First-principles data

At the PBEsol level, the CdSe₂O₅(001) surface (space group C2/c, no. 15) (13.1 Å film) shows an electron affinity χ of 3.51 eV.
At the r2SCAN level, O incorporated on the N sublattice (site 1 of 2) in Ta₃CN₂ (space group Cm, no. 8) (1 in 12) shows a density of states N(E) averaged over approximately EF ± 0.4 eV of 0.366 states/eV per atom.
At the PBEsol level, VNb₂CN₂ (space group I4/mmm, no. 139) shows a density of states N(E) averaged over approximately EF ± 0.4 eV of 0.564 states/eV per atom.
According to HSE06@PBE, the HfZrO₄(010) surface (space group Pmmn, no. 59) (7.1 Å film) has an ionization potential of 7.07 eV.
According to PBEsol, Bi incorporated on the Te sublattice (site 3 of 6) in ZnHg₂Te₃ (space group P1, no. 1) (1 in 12) has a substitutional energy of 1.32 eV.
According to PBEsol, O incorporated on the N sublattice (site 3 of 3) in Zr₃Hf₂N₅ (space group R3̄m, no. 166) (20% O) has an a of 3.199 angstrom, a c of 39.39 angstrom, a mean dopant–neighbour distance over the 6 closest atoms of 2.305 angstrom and a volumetric strain based on volume per atom of -0.010 %.
At the PBE level, Ge2BiSbTe4Se (space group Cm) shows a formation energy per atom of -0.12 eV per atom.
According to PBEsol, a neutral B vacancy (site 2 of 2) in TaMo2B6 (space group P6/mmm) (36-atom cell) has a density of states N(E) averaged over approximately EF ± 0.4 eV of 0.413 states/eV per atom.
At the rev-vdW-DF2 level, a 2D sheet of Sn₂AsBr (space group Pmn2₁, no. 31) (1 layer) shows an ionization potential of 5.30 eV.
At the PBEsol level, the (001) surface of MoGe2 (space group Pnma) (8.5 Å film) shows a vacuum work function of 4.04 eV.
At the PBEsol level, Sr₄Te₃Se (space group Pm3̄m, no. 221) shows a Hill shear modulus of 23.15 GPa, a VRH-averaged elastic modulus E of 57.59 GPa, a max. Γ phonon freq. (computed cell) of 140.7 cm⁻¹, a mixing energy relative to SrTe and SrSe in the Fm3̄m structure of 28.02 meV atom⁻¹, a VRH Poisson's ratio of 0.244 and a longitudinal acoustic velocity (polycrystalline average) of 3.751 km s⁻¹.
According to PBEsol, the MoW(010) surface (space group Cmmm, no. 65) (11.1 Å film) has a mean nearest-neighbour (NN) spacing of 2.662 angstrom, a geometric slab thickness excluding atomic radii of 8.729 angstrom and a min. internuclear distance of 2.646 angstrom.
According to PBEsol, the rutile GeO₂(100) surface (13.3 Å film) has a mean nearest-neighbour (NN) spacing of 1.872 angstrom, a geometric slab thickness excluding atomic radii of 13.07 angstrom and a min. internuclear distance of 1.833 angstrom.
At the PET-OMAD-S (machine-learned potential) level, In3AlGa2Sb6 (space group C2) shows a bulk modulus B of 43 GPa.
According to SevenNet-l3i5 (machine-learned potential), a neutral S vacancy defect (next to 3 Ti) in SnTiS₄ (space group P3̄m1, no. 164) (24-atom cell, from the pure elements) (remark: doubtful: it includes the strain energy of another functional's geometry) has a formation energy E_f of 1.79 eV.
According to PBE, In₂Al₇Ni₆ (space group R3, no. 146) has a calculated VBM–CBM gap of 0.00 eV.
According to PBE, SnHfSr₂O₆ (space group Pmna, no. 53) has a hole effective mass mh* harmonically averaged over directions of 2.071 m_0.
At the LDA (VWN) level, a (111)-oriented slab of FeNi₃ (about 10 Å thick, with Pt for the outermost Ni) shows a net magnetization of 1.10 μB/atom.
According to HSE06, Ga incorporated on the Pb sublattice in galena (PbS) (1 in 16) (remark: doubtful) has a total magnetic moment per cell of 0.500 μ_B and a maximum local spin moment of 0.142 μ_B.
According to r2SCAN, Cd₃MgO₄ (space group Pm3̄m, no. 221) has a mass per unit volume of 7.080 g/cm^3, a mean nearest-neighbour (NN) spacing of 2.319 angstrom, an a of 4.639 angstrom, a mean interatomic distance between magnesium and its 6 nearest neighbouring atoms of 2.319 angstrom and a mean interatomic distance between cadmium and its 6 nearest neighbouring atoms of 2.319 angstrom.
At the MACE-MPA-0 (machine-learned potential) level, the TiCu₂MgO₄(010) surface (space group C2/m, no. 12) (6.1 Å film) shows an E_surf of 0.75 J/m2.
According to PBE, neutral interstitial O in TaZrC₂ (space group P4/mmm, no. 123) (under -1.6% of biaxial strain in the (001) plane, 32-atom cell) has a greatest distance moved by any host atom of 0.356 angstrom.
At the PBEsol level, a neutral As vacancy (next to 3 Ag and 6 Ca) in Ca3Ag3PAs2 (space group P3) (27-atom cell) shows a mean outward NN displacement Δr around the defect of -0.009 angstrom and a greatest distance moved by any host atom of 0.044 angstrom.
According to r2SCAN, the antifluorite PbMg₂(110) surface (9.8 Å film) has an electron affinity χ of 3.65 eV.